DFT results

Crystal; Symmetry; Theory; Remark; Result
BeGa2SiN4; I-42m; LMBJ; -; hole mass (harmonic mean over directions) 0.653 m_e
Ca₃Ga₂O₆; I4/mmm; GGA-PBEsol; -; "hole mass (harmonic mean over directions) 1.041 m_e; shear modulus (Hill average) 44.57 GPa; Young's modulus (Hill average) 120.4 GPa; elastic constant C11 184.8 GPa; elastic constant C12 171.2 GPa"
Sr₃Ca₃As₄P₂; P-62m; r²SCAN; -; "hole mass (harmonic mean over directions) 0.541 m_e; highest zone-centre vibration of the computed cell 352.5 cm⁻¹; energy of mixing from Ca3As2P and Sr3As2P in the P-62m structure 11.39 meV/atom"
ZnInAlSe4; I-4; r²SCAN; -; "hole mass (harmonic mean over directions) 0.396 m_e; highest zone-centre vibration of the computed cell 362.9 cm⁻¹"
ZnN₂F₂; C2/m; r2SCAN+D3(BJ); doubtful; hole mass (harmonic mean over directions) 3.156 m_e
Zn₂SiO₄; I-42m; LDA; -; hole mass (harmonic mean over directions) 1.778 m_e
MgCd₂ZnO₄; Amm2; r²SCAN; -; hole mass (harmonic mean over directions) 0.491 m_e
Cd₆S₅Se; Pmm2; r2SCAN+D4; -; hole mass (harmonic mean over directions) 0.382 m_e
BaHfSb2O8; C2/m; HLE17; doubtful; hole mass (harmonic mean over directions) 4.422 m_e
Lu5YO9; P31m; OFR2; -; hole mass (harmonic mean over directions) 0.917 m_e
Ba₂CaTe₃; P-3m1; r²SCAN; -; hole mass (harmonic mean over directions) 0.433 m_e
Ba₂Cu₂STe₂; C2/m; r²SCAN; -; "hole mass (harmonic mean over directions) 0.625 m_e; highest zone-centre vibration of the computed cell 253.1 cm⁻¹"